Simulation summary

formula & space group & theory & highest polar longitudinal frequency [cm-1] \\
\hline
Hf₂ZnSrN₄ & Cmcm, no. 63 & r2SCAN & 788 \\
Ca₇H₁₂Cl₂ & P-6, no. 174 & r2SCAN & 1158 \\
TaLi₆KO₆ & R-3m, no. 166 & r2SCAN & 744 \\
BaCuSe₂O₆ & P2₁/c, no. 14 & r2SCAN and HSE06 & 851 \\
stannite CdCu₂GeS₄ & - & r2SCAN & 388 \\
ordered Ge₀.₇₅Si₀.₂₅O₂ & P3₂21, no. 154 & r2SCAN & 1090 \\
Re₃Ba₅O₁₅Br & P6₃cm, no. 185 & r2SCAN & 945 \\
alpha-Ge₃N₄ & - & r2SCAN & 909 \\
Ni₃Mo₂O₁₁Se & P-1, no. 2 & r2SCAN+U and HSE06 & 1011 \\
SnCrPdO₆ & P4₂nm, no. 102 & r2SCAN and PBEsol+U & 746 \\
Al₂Ag₂Se₃S & C2, no. 5 & r2SCAN & 457 \\
MgBaTe₂ & Pnma, no. 62 & r2SCAN and r2SCAN+rVV10 & 290 \\
SrAgF6 & P-1 & r2SCAN and HSE06 & 621 \\
LaNbO₆Te & P-1, no. 2 & r2SCAN & 946 \\
ZrNI & R-3m, no. 166 & r2SCAN and r2SCAN+rVV10 & 666 \\
CoY₆Br₁₀ & P-1, no. 2 & r2SCAN+rVV10 and HSE06 & 279 \\
GaZn₃AgS₅ & P1, no. 1 & r2SCAN & 383 \\
Cu2CdSiTeS3 & Cm & r2SCAN & 505 \\
BaSb₂Xe₅F₂₂ & Fmmm, no. 69 & r2SCAN & 674 \\
ScBiO₄ & P2/c, no. 13 & r2SCAN & 689 \\
Sr2AlGeAs & P21/m & r2SCAN and r2SCAN+rVV10 & 411 \\
VCsOF₃ & Pbam, no. 55 & r2SCAN+U and HSE06 & 1045 \\
WTbO₄Br & P-1, no. 2 & r2SCAN & 997 \\
CuSmCaO₃Cl & P4/nmm, no. 129 & r2SCAN and HSE06 & 654 \\